Calculated properties

ScV2 (I4/mmm, tetragonal); DFT-r2SCAN; average QTAIM atomic volume of Sc: 12.8 Å³; average QTAIM atomic volume of V: 19.7 Å³
Sc8Zr4In (C2/m); DFT-r2SCAN; average QTAIM atomic volume of Sc: 16.5 Å³; average QTAIM atomic volume of Zr: 35.5 Å³; average QTAIM atomic volume of In: 35.0 Å³
CaC6 (P63/mmc, hexagonal); DFT-r2SCAN; average QTAIM atomic volume of Ca: 15.4 Å³; average QTAIM atomic volume of C: 9.5 Å³
RaZrN2 (P4/nmm, tetragonal); DFT-r2SCAN; average QTAIM atomic volume of Ra: 29.1 Å³; average QTAIM atomic volume of Zr: 11.9 Å³; average QTAIM atomic volume of N: 17.7 Å³
Eu (Cmme, orthorhombic); DFT-r2SCAN; average QTAIM atomic volume of Eu: 43.3 Å³
IrZn2 (P4/mmm, tetragonal); DFT-r2SCAN; average QTAIM atomic volume of Ir: 21.1 Å³; average QTAIM atomic volume of Zn: 14.5 Å³
CaHgAl2Br8 (R-3, rhombohedral); r2SCAN+rVV10; average QTAIM atomic volume of Ca: 14.1 Å³; average QTAIM atomic volume of Hg: 41.6 Å³; average QTAIM atomic volume of Al: 5.4 Å³; average QTAIM atomic volume of Br: 39.2 Å³
Cs3NaPb2F9 (P-3m1, trigonal); DFT-r2SCAN; average QTAIM atomic volume of Cs: 34.8 Å³; average QTAIM atomic volume of Na: 8.3 Å³; average QTAIM atomic volume of Pb: 18.4 Å³; average QTAIM atomic volume of F: 16.8 Å³
Ca8Pt2Sb (C2/m, monoclinic); DFT-r2SCAN; average QTAIM atomic volume of Ca: 18.7 Å³; average QTAIM atomic volume of Pt: 60.9 Å³; average QTAIM atomic volume of Sb: 64.5 Å³
MgSn3 (P63/mmc); DFT-r2SCAN; average QTAIM atomic volume of Mg: 8.7 Å³; average QTAIM atomic volume of Sn: 31.1 Å³
Ba2CuAl (Amm2, orthorhombic); DFT-r2SCAN; average QTAIM atomic volume of Ba: 34.7 Å³; average QTAIM atomic volume of Cu: 36.4 Å³; average QTAIM atomic volume of Al: 31.9 Å³
Cd5GeBr12 (C2/m, monoclinic); r2SCAN+rVV10; average QTAIM atomic volume of Cd: 16.9 Å³; average QTAIM atomic volume of Ge: 17.5 Å³; average QTAIM atomic volume of Br: 34.6 Å³
CdZn2(PO4)2 (P-1); DFT-r2SCAN; average QTAIM atomic volume of Cd: 15.7 Å³; average QTAIM atomic volume of Zn: 9.8 Å³; average QTAIM atomic volume of P: 2.8 Å³; average QTAIM atomic volume of O: 14.0 Å³
BiScSe2 (R-3m, rhombohedral); r2SCAN+rVV10; average QTAIM atomic volume of Bi: 35.7 Å³; average QTAIM atomic volume of Sc: 10.4 Å³; average QTAIM atomic volume of Se: 31.4 Å³
Tl9GdSe6 (I4/m); r2SCAN+rVV10; average QTAIM atomic volume of Tl: 28.1 Å³; average QTAIM atomic volume of Gd: 17.3 Å³; average QTAIM atomic volume of Se: 31.4 Å³
LiPd2Au5 (I4/mmm, tetragonal); DFT-r2SCAN; average QTAIM atomic volume of Li: 3.4 Å³; average QTAIM atomic volume of Pd: 15.6 Å³; average QTAIM atomic volume of Au: 19.4 Å³
Ca3Zn4Ga2 (C2/m, monoclinic); DFT-r2SCAN; average QTAIM atomic volume of Ca: 15.5 Å³; average QTAIM atomic volume of Zn: 23.5 Å³; average QTAIM atomic volume of Ga: 26.2 Å³
K3InCl4 (Cmmm, orthorhombic); r2SCAN+rVV10; average QTAIM atomic volume of K: 21.3 Å³; average QTAIM atomic volume of In: 31.4 Å³; average QTAIM atomic volume of Cl: 37.6 Å³
PdZnIn (Cmcm, orthorhombic); DFT-r2SCAN; average QTAIM atomic volume of Pd: 19.0 Å³; average QTAIM atomic volume of Zn: 13.4 Å³; average QTAIM atomic volume of In: 19.3 Å³
URhGe2 (Immm); DFT-r2SCAN; average QTAIM atomic volume of U: 21.3 Å³; average QTAIM atomic volume of Rh: 18.9 Å³; average QTAIM atomic volume of Ge: 18.3 Å³
Nb6MoFe (I4/mmm, tetragonal); DFT-r2SCAN; average QTAIM atomic volume of Nb: 16.8 Å³; average QTAIM atomic volume of Mo: 18.7 Å³; average QTAIM atomic volume of Fe: 15.4 Å³
Sr2Pd6Sb (C2/m, monoclinic); DFT-r2SCAN; average QTAIM atomic volume of Sr: 17.7 Å³; average QTAIM atomic volume of Pd: 20.8 Å³; average QTAIM atomic volume of Sb: 21.5 Å³
RuIn4 (Im-3m, cubic); DFT-r2SCAN; average QTAIM atomic volume of Ru: 20.3 Å³; average QTAIM atomic volume of In: 24.9 Å³
Na2CuInF7 (Pnma, orthorhombic); r2SCAN+U; average QTAIM atomic volume of Na: 8.4 Å³; average QTAIM atomic volume of Cu: 9.1 Å³; average QTAIM atomic volume of In: 11.0 Å³; average QTAIM atomic volume of F: 14.9 Å³
Hf6SnC (R-3, rhombohedral); DFT-r2SCAN; average QTAIM atomic volume of Hf: 19.6 Å³; average QTAIM atomic volume of Sn: 29.1 Å³; average QTAIM atomic volume of C: 14.3 Å³
RbUGeO5 (C2/c, monoclinic); r2SCAN+U; average QTAIM atomic volume of Rb: 24.4 Å³; average QTAIM atomic volume of U: 15.8 Å³; average QTAIM atomic volume of Ge: 8.4 Å³; average QTAIM atomic volume of O: 16.7 Å³
SrRhPdSn2 (I-4m2); DFT-r2SCAN; average QTAIM atomic volume of Sr: 19.9 Å³; average QTAIM atomic volume of Rh: 23.7 Å³; average QTAIM atomic volume of Pd: 22.9 Å³; average QTAIM atomic volume of Sn: 25.2 Å³
K5In3F14 (P4/mnc, tetragonal); DFT-r2SCAN; average QTAIM atomic volume of K: 20.1 Å³; average QTAIM atomic volume of In: 11.2 Å³; average QTAIM atomic volume of F: 16.9 Å³
Sr2BeSi2O7 (P-421m); DFT-r2SCAN; average QTAIM atomic volume of Sr: 16.4 Å³; average QTAIM atomic volume of Be: 1.4 Å³; average QTAIM atomic volume of Si: 2.9 Å³; average QTAIM atomic volume of O: 15.7 Å³
HfPtAg (P4/nmm); DFT-r2SCAN; average QTAIM atomic volume of Hf: 13.0 Å³; average QTAIM atomic volume of Pt: 21.2 Å³; average QTAIM atomic volume of Ag: 19.6 Å³
La12Ru2Pt5 (C2/m, monoclinic); DFT-r2SCAN; average QTAIM atomic volume of La: 27.8 Å³; average QTAIM atomic volume of Ru: 28.4 Å³; average QTAIM atomic volume of Pt: 39.1 Å³
Zr2Pd2Ga3 (C2/m, monoclinic); DFT-r2SCAN; average QTAIM atomic volume of Zr: 15.2 Å³; average QTAIM atomic volume of Pd: 20.5 Å³; average QTAIM atomic volume of Ga: 16.2 Å³